HSE06 run on Ga4ZnSr2Ge3 (P-4m2) finished: density of states within about 0.4 eV of the Fermi level = 0.225 states/eV per atom
HSEsol run on Ir9Ti2Sc (P4/mmm), neutral Ir vacancy (site 1 of 4), 48-atom cell finished: density of states within about 0.4 eV of the Fermi level = 0.630 states/eV per atom